First-principles data

Task: estimate the HSE06 on r²SCAN geometries result for an O atom (bonded to 1 Ga and 3 Zn; 3.49 Å from the defect) at interstitial H (charge +1; as a hydroxyl; nearest metals Zn at 2.4 Å, Ga at 2.7 Å, Zn at 2.8 Å, Ga at 2.8 Å and Zn at 2.9 Å) in low-density amorphous InGaZnO4 (5.53 g/cm³) (remark: such values missed their lab check; a learned potential made the glass).
Answer: oxygen-17 quadrupolar coupling C_Q 3.04 MHz

Task: estimate the r²SCAN with semicore states result for an O atom (bonded to 3 In and 1 Zn at 1.97 to 2.36 Å) in amorphous In-Ga-Zn oxide (In:Ga:Zn = 2:3:1) (defect-free, quenched sample 6) (remark: such values missed their lab check; a learned potential made the glass).
Answer: oxygen-17 quadrupolar coupling C_Q -1.62 MHz